We ran TASK on monoclinic MgO3Si in Cm, No. 8 (under 10 GPa) and found that its calculated E_g^dir is 4.106 eV. Experimentally, MgO3Si (enstatite, Pbca) at ambient pressure has a band gap of 8.8 eV (300 K, normal-incidence specular reflectance).
When CsCl-type CoSi in Pm-3m (on the lattice of CoAl) is calculated with PBE, the density of states within about 0.2 eV of the Fermi energy is 0.787 states/eV per atom, the average Fermi velocity is 2.613 10⁵ m/s, the spin polarization near E_F is -56.61 % and the maximum local spin moment is 0.670 μ_B.
When rhombohedral titanium ruthenium oxide TiRuO3 in R3c, No. 161 (under 10 GPa) is calculated with PBEsol, the volume is 9.6 Å³/atom.
When tetragonal GeSiW in I4mm, No. 107 (biaxially strained by +1.5% in the (001) plane, cell otherwise fixed) is calculated with SevenNet-l3i5 (machine-learned potential), the lowest zone-center optical phonon frequency (negative if imaginary) is 142.3 1/cm.